SiCl3CH3 adsorbed on Ru(0001) / rev-vdW-DF2 / minimum bond length from adsorbed-species chlorine to surface ruthenium 2.63 angstrom / C–H bond length in the adsorbate 1.10 angstrom / C–Si bond length in the adsorbate 1.84 angstrom / largest Si-Cl bond length inside the adsorbate 2.09 angstrom
non-crystalline SiOCN with 11 atom % H (represented by Si40O40N18C10H14), one HF molecule, at the minimum-energy site of one simulation cell, centre 1.83 Å from the closest atom of the guest-free glass, closest contact H···N = 1.45 Å / PBE0-D3(BJ) on r²SCAN+rVV10 geometries (remark: not checked against measurements; the glass is a bond-switching model; for the intact gas, which may also react with the glass) / gas insertion energy E_ins (w.r.t. the free gas, negative for binding) -0.78 eV
clean Si(111)-2×2 with adatoms, band of the umbrella of SiH3 bonded to Si (one mode per cell) at the reacting site after the step SiH4(g) → SiH3* + H* (at an adatom and the nearest rest atom (bare Si and bare Si)), 1.5 nm² cell / PBEsol (remark: not checked against measurements; the product may have lower forms; rough, from few k-points) / absolute IR intensity A per cell (E ∥ surface, both directions summed) 0.4 km/mol
Mg solute at the Σ13(320)[001] symmetric tilt grain boundary of fcc Cu, replacing Cu, 1.45 solute atoms per nm² / r2SCAN / minimum Mg-Cu distance 2.71 angstrom / Bader charge on the magnesium solute 1.59 e / solute-induced expansion normal to the boundary (relative to the clean boundary) 0.09 angstrom
C11b MoSi2 bicrystal with Al-for-Si substitution at its (112)[1-10] symmetric tilt boundary, solute concentration per unit boundary area: 1.22 nm⁻² / r2SCAN / minimum Al-Si distance 2.59 angstrom / minimum Al-Mo distance 2.65 angstrom / Bader charge on the aluminum solute 1.90 e / solute-induced expansion normal to the boundary (relative to the clean boundary) 0.00 angstrom
the transition state of the gas-phase silylation Al(CH3)2Cl + Si2H6 → Al(SiH3)(CH3)2 + SiH3Cl, singlet path / ωB97X-D3(BJ) / distance between the Si and Cl atoms of the bond being made 2.37 angstrom / Mayer bond order (MBO) of the Si–Cl bond being formed 0.58
alpha-As2Te3 (space group C2/m), Zr on As's site, on the 4i site with 6 Te neighbours at a mean 2.87 Å, with the pure elements as reservoirs / rev-vdW-DF2 with HSE06 band edges (remark: not checked against measurements) / formation energy with the Fermi level at midgap -2.16 eV / most stable charge state with the Fermi level at midgap 1 e
sublimation 1/2 Al2(NHtBu)2Cl4(s) → AlC4Cl2H10N(g), molecular crystal, P21/c symmetry, primitive-cell Z = 2, hypothetical structure with the Ga analogue as template / rev-vdW-DF2 (remark: this method missed its lab check on differences between like compounds; probably too high, as the crystal has no thermal expansion or disorder; a very soft mode may overstate the entropy and pressure) / Δ_subS at 298 K and 1 bar 222 J/(mol K)
(001)-oriented TiO2/GeO2 superlattice in the rutile structure, alternating 7 and 1 cation layers, zero stress, space group C2/m, ideal rutile axes with a ≤ b / PBEsol on r²SCAN+rVV10 geometries (remark: this method missed its lab check) / ε∞,aa 6.91 / bb component of the electronic dielectric tensor 6.91 / ε∞ along c 8.20
wurtzite-structure AlN containing 8.33 at.% zinc and 8.33 at.% silicon relative to total cations, (0001) film, 0% epitaxial strain, one Al40Zn4Si4N48 SQS supercell / r2SCAN (remark: the same calculation in r2SCAN+rVV10 missed its lab check) / basal-plane high-frequency permittivity ε∞,11, 3 ∥ c 4.31 / ε∞,∥ 4.52
the gas-phase dissociation BCl2(SMe)⁺ → BCl2⁺ + SMe / ωB97M-V//ωB97X-D3(BJ) (remark: not checked against measurements) / dissociation energy at 0 K 2.14 eV
180°-twisted (antiparallel) PtS2 bilayer whose stacking slides from AbC AcB to AbC BaC, 2 GPa pressure applied perpendicular to the layers, first letter is the lowest site, anion sites in capitals / optB86b-vdW (remark: not checked against measurements; sensitive to the choice of valence shells) / Frenkel-Kontorova shear soliton energy 1.183 eV/nm / energy per unit length of a tensile strain soliton (FK model) 1.970 eV/nm / width of a tensile stacking boundary according to the Frenkel-Kontorova model 3.82 nm
TiO2 in the rutile structure with Al on 2 of the Ti sites and 1 O site left vacant in 16 formula units, lowest-energy ordering found, (110) film commensurate with its IrO2 substrate, monoclinic Cm, ideal rutile axes chosen so that a ≤ b, single domain, mechanically clamped response at 0 K / LDA (remark: the same calculation in r2SCAN+rVV10 missed its lab check; the rutile cell can't hold a distortion that may lower it; for one orientation of the dopants; the cell is polar, so this may be a frozen ferroelectric's response; undoped rutile TiO2 comes out much too soft) / out-of-plane differential permittivity averaged over fields from −1 to +1 MV/cm 47.6 / out-of-plane ΔP at 1 MV/cm (stiffer polarity) 4.08 μC/cm2 / energy-storage density W at 1 MV/cm normal to the film in the stiffer sense 2.02 J/cm³
CF3COOH adsorbed on bare θ-TaN(0001), ending in Ta, coverage 1.12 per nm², reacted: split into C2HOF3 (on Ta) and O (on Ta), 1 C-O bond opened / rev-vdW-DF2 (remark: the same calculation in r2SCAN+rVV10 missed its lab check; the surface is metastable, as it has a lower form; other products may be lower) / reaction energy for chemisorption from the gas, with reaction at the surface (negative = exothermic) -4.96 eV
clean monoclinic ZrO2(-111), ordered monolayer of the amine C12H27N (R-NH2 → RNH2*, R = dodecyl), surface density 2.25 molecules per nm², 1 in each cell / r²SCAN+rVV10 on rev-vdW-DF2 geometries (remark: not checked against measurements) / energy change per molecule on reaction of the gas with the uncoated surface (negative if energy is released) -2.35 eV
gas-phase OH elimination from HfCl2(OH)⁻ yielding HfCl2⁻ / ωB97M-V//ωB97X-D3(BJ) (remark: not checked against measurements) / dissociation energy at 0 K 5.34 eV